{"compound": "the reaction HCN* → CH* + N* on Ru(0001) precovered with 5.9 N per nm²", "system": "1.02 nm² cell", "method": "harmonic transition-state theory on r2SCAN+rVV10//rev-vdW-DF2", "remark": "the same calculation in rev-vdW-DF2 missed its lab check on clean surfaces' barriers; the barrier may be too high, as the path starts above the reactants' lowest state; any barrier to entering the layer is left out", "log₁₀ of the reaction probability per gas-surface collision at 300 °C, without blocking by the layer": -3.1}